First-principles data

RPBE on r²SCAN geometries predicts that Co_Ru in intermetallic Ru2Al3 (I4/mmm) (remark: not checked against measurements) has a solution energy (against bulk Co and bulk Ru) of 0.51 eV.
HSE06 on r²SCAN geometries gives an Co atom inserted into amorphous MgSiO3 (charge 0, mean over cells' lowest sites) (remark: not checked against measurements; a learned potential made the glass; the glass settled further in some cells) a solution energy (against a free Co atom) of -0.78 eV.
DFT (r2SCAN) gives an extra Y atom in fluorosilicate glass (SiOF) with 7% F (charge +2, Fermi level at mid-gap, mean over cells' lowest sites) (remark: not checked against measurements; the glass is a bond-switching model) a solution energy (against bulk Y) of 0.11 eV and a solution energy (against a free Y atom) of -4.00 eV.
DFT (r2SCAN) gives Si_Ta in tantalum nitride (P-62m) (the lowest of the inequivalent sites) (remark: not checked against measurements; may not be converged with the cell's size) a solution energy (against bulk Si and bulk Ta) of 2.92 eV.
RPBE on r²SCAN geometries gives Sc_Ta in ditantalum nitride (P-31m) (rich limits set by the pure elements or spontaneous vacancies, ignoring other compounds) (remark: not checked against measurements) a solution energy (Ta-rich, Sc from bulk Sc) of -0.77 eV and a solution energy (N-rich, Sc from bulk Sc) of -1.95 eV.
PBEsol on rescaled r²SCAN geometries predicts that the bound Cl–vacancy pair, with the vacancy on the Nb site, in diniobium nitride (P-31m) (Cl next to 5 Nb and 4 N, including the vacancy's formation, Cl taken from Cl2 gas, removed Nb referred to the pure element) (remark: not checked against measurements) has a solution energy (without zero-point energy) of 3.00 eV and a solution energy (with zero-point energy from r2SCAN) of 3.03 eV.
optB86b-vdW on r²SCAN geometries gives Os_i in divanadium nitride (P-31m) (remark: not checked against measurements) a solution energy (against bulk Os) of 5.31 eV.
r²SCAN+rVV10 on r²SCAN geometries predicts that one extra Mn atom in 7% F fluorosilicate glass (SiOF) (charge 0, mean over cells' lowest sites) (remark: not checked against measurements; the glass is a bond-switching model) has a solution energy (against bulk Mn) of 2.00 eV and a solution energy (against a free Mn atom) of -1.46 eV.
RPBE on r²SCAN geometries predicts that Sc_Al in copper dialuminide (I4/mcm) (rich limits set by the pure elements or spontaneous vacancies, ignoring other compounds) (remark: not checked against measurements) has a solution energy (Cu-rich, Sc from bulk Sc) of -0.94 eV and a solution energy (Al-rich, Sc from bulk Sc) of -0.71 eV.
optB86b-vdW on r²SCAN geometries gives Bi on Nb's site in NbAl3 (I4/mmm) (rich limits set by the pure elements or spontaneous vacancies, ignoring other compounds) (remark: not checked against measurements) a solution energy (Nb-rich, Bi from bulk Bi) of 5.54 eV and a solution energy (Al-rich, Bi from bulk Bi) of 3.86 eV.
PBEsol on r²SCAN geometries gives Sb on Nb's site in NbC (Fm-3m) (remark: not checked against measurements; the ideal crystal is unstable in this method) a solution energy (against bulk Sb and bulk Nb) of 5.89 eV.
DFT (r2SCAN) predicts that C trapped at a vacancy of Ti in RuTi (Pm-3m) (C next to 4 Ru and 1 Ti, including the vacancy's formation, C taken from CH4 with release of H2, removed Ti referred to the pure element) (remark: not checked against measurements) has a solution energy (without zero-point energy) of 6.28 eV and a solution energy (with zero-point energy) of 5.68 eV.
PBEsol on r²SCAN geometries predicts that In_i in molybdenum phosphide (P-6m2) (remark: not checked against measurements; it pushes an atom of P off its site) has a solution energy (against bulk In) of 7.71 eV.
PBEsol on rescaled r²SCAN geometries gives F_i in niobium (Im-3m) (most stable site, F next to 6 Nb, F taken from F2 gas) (remark: not checked against measurements) a solution energy (without zero-point energy) of -1.72 eV and a solution energy (with zero-point energy from r2SCAN) of -1.69 eV.
PBEsol on r²SCAN geometries gives Be on Ta's site in TaSi2 (P6222) (remark: not checked against measurements) a solution energy (against bulk Be and bulk Ta) of 3.44 eV.
rev-vdW-DF2 on r²SCAN+rVV10 geometries predicts that one triplet O2 molecule in amorphous phase of Na2Si2O5 (at one cell's lowest site, centred 2.32 Å from the nearest atom of the undisturbed glass, closest contact O to Na 2.45 Å) (remark: not checked against measurements; a learned potential made the glass; the search can miss sites where the gas takes an electron or reacts) has a solution energy (from the free gas, negative if bound) of 0.21 eV.